DFT results

Calculations on pentakis(dimethylamido)tantalum adsorbed on a full inhibitor layer of (dimethylamino)trimethylsilane (bound by SiMe3(NMe2) → SiC5H14N* + ½ H2; 2.0 per nm²) on clean (110) surface of tungsten (surface cell area 1.48 nm², p = 10 Pa) with transition-state theory on optB88-vdW//r²SCAN+rVV10 (remark: not checked against measurements; with estimated vibrations) yield a lg θ_eq for molecular adsorption at 250 °C, with no reactions considered of -8.5.